First-principles data

Compound, Space group, Method, Bulk modulus K [GPa]
LaCuAl₂Si, I4mm, r²SCAN, 94
Y₆ZnSi₂S₁₄, P3, r²SCAN, 71
TiWCo₄, F-43m, r²SCAN, 224
Pd₈ZnAs₂, Cm, r²SCAN, 159
MgRh2Bi, I4/mmm, r²SCAN, 139
SrMnPF, P4/nmm, r²SCAN, 63
ScPd₄Sn, C2/m, r²SCAN, 141
ScSnMoO6, P42nm, r²SCAN+U, 213
Sc4Sb2PS, P2/m, r²SCAN, 84
Y2MnSi2, C2/m, r²SCAN, 88
YCo₄Sn₂Ge₄, I-42m, r²SCAN, 133
A-site-ordered perovskite LaCu₃Mn₄O₁₂, -, r²SCAN+U, 211